Calculations on V4Si2CN in P-3m1 with MS1 yield a N(E) within ~0.2 eV of E_F of 0.634 states/eV per atom.
With MVS, we obtain for CoPt5Mn2 in P3m1 a N(E) within ~0.2 eV of E_F of 0.676 states/eV per atom, a DOS spin polarization near E_F of -38.81 % and a maximum atom-resolved spin moment of 4.026 Bohr magnetons.
Calculations on OsCrTa2 in P4/mmm with DFT (PBEsol) yield a N(E) within ~0.2 eV of E_F of 0.385 states/eV per atom, an average Fermi velocity of 3.822 10⁵ m/s, an arithmetic mean of the Voigt and Reuss shear moduli of 117.1 GPa, a VRH Young's modulus of 308.0 GPa, a single-crystal elastic constant C11 of 477.3 GPa and a single-crystal elastic constant C12 of 172.0 GPa.
With rMS-RPBEl, we obtain for germanium(II) selenide in P63/mmc (at 0.5 GPa) a N(E) within ~0.2 eV of E_F of 0.146 states/eV per atom.
With MS0, we obtain for RbAuF4 in P4/mmm (at 10 GPa) a N(E) within ~0.2 eV of E_F of 0.137 states/eV per atom.
Calculations on MnN2Se2 in P-3m1 with HSE06 hybrid DFT yield a N(E) within ~0.2 eV of E_F of 0.124 states/eV per atom, a DOS spin polarization near E_F of 86.67 % and a maximum atom-resolved spin moment of 3.592 Bohr magnetons.
Calculations on ordered TiSi0.75Ge0.25 in P2/m (uniaxially strained by +4.5% along [100], zero transverse strain) with r2SCAN+rVV10 yield a N(E) within ~0.2 eV of E_F of 0.578 states/eV per atom.
With optPBE-vdW, we obtain for SnIn2N in P63/mmc a N(E) within ~0.2 eV of E_F of 0.469 states/eV per atom.
With WC, we obtain for Ni3IrGe2Si2 in Pm (uniaxial strain ε = +2.4% along [001]) a N(E) within ~0.2 eV of E_F of 0.298 states/eV per atom.
Calculations on Ti3Si5Ge in C2 with DFT-LDA yield a N(E) within ~0.2 eV of E_F of 0.419 states/eV per atom.
With HSE06+D3(BJ), we obtain for Zr3S3Se2Te in P3m1 ((0001)-plane biaxial strain: -0.8%) a N(E) within ~0.2 eV of E_F of 0.153 states/eV per atom.
With MS-B86bl, we obtain for PtCoAs in F-43m a N(E) within ~0.2 eV of E_F of 0.546 states/eV per atom, an average Fermi velocity of 5.526 10⁵ m/s, a DOS spin polarization near E_F of 27.74 % and a maximum atom-resolved spin moment of 0.974 Bohr magnetons.
With DFT (PBEsol), we obtain for AISe in P3m1 (remark: doubtful: the average over energy may be far from the value at the Fermi level itself, and can even change the other way) a N(E) within ~0.2 eV of E_F of 0.186 states/eV per atom.
With DFT-LDA, we obtain for MnNb5 in P4/mmm (uniaxial strain ε = +2% along [100]) a N(E) within ~0.2 eV of E_F of 0.977 states/eV per atom.
With r2SCAN meta-GGA, we obtain for Bi3CoMn in Cmmm (shear strain of +1.8% between the [001] and [010] directions) a N(E) within ~0.2 eV of E_F of 0.492 states/eV per atom, a DOS spin polarization near E_F of -7.37 % and a maximum atom-resolved spin moment of 3.978 Bohr magnetons.
With DFT-LDA, we obtain for AlIr6Y2 in C2/m (constrained to the Y2Pt6Al lattice) a N(E) within ~0.2 eV of E_F of 0.776 states/eV per atom.
With DFT (PBEsol), we obtain for PdTiSc2 in P4/mmm (constrained to the Sc2ZrPd lattice) (remark: doubtful) a N(E) within ~0.2 eV of E_F of 1.346 states/eV per atom and an average Fermi velocity of 2.365 10⁵ m/s.
With MGGAC, we obtain for MnVBaP2 in I-4m2 ((001)-plane biaxial strain: -2.25%) (remark: doubtful) a N(E) within ~0.2 eV of E_F of 0.331 states/eV per atom, a DOS spin polarization near E_F of -36.56 % and a maximum atom-resolved spin moment of 3.322 Bohr magnetons.
With r2SCAN+rVV10, we obtain for AuTa2 in C2/m a N(E) within ~0.2 eV of E_F of 0.761 states/eV per atom.
With MS2, we obtain for Au3AsSe4 in P-43m a N(E) within ~0.2 eV of E_F of 0.538 states/eV per atom.
Calculations on Co3Zn2Pb in P-3m1 with r2SCAN meta-GGA yield a N(E) within ~0.2 eV of E_F of 0.449 states/eV per atom.
Calculations on wolfram (uniaxial strain ε = -0.5% along [110]) with HSEsol yield a N(E) within ~0.2 eV of E_F of 0.291 states/eV per atom and an average Fermi velocity of 10.16 10⁵ m/s.
Calculations on VSSe in P63mc with TASK (remark: not the ground state; doubtful) yield a N(E) within ~0.2 eV of E_F of 0.792 states/eV per atom.
Calculations on Mo3CAs in Cmcm with DFT (PBEsol) yield a N(E) within ~0.2 eV of E_F of 0.718 states/eV per atom, an arithmetic mean of the Voigt and Reuss shear moduli of 81.30 GPa, a VRH Young's modulus of 219.1 GPa, a polycrystalline Poisson's ratio ν (Hill average) of 0.347, a polycrystalline longitudinal sound velocity of 6.112 km/s and a transverse wave speed c_T in a polycrystalline solid of 2.955 km/s.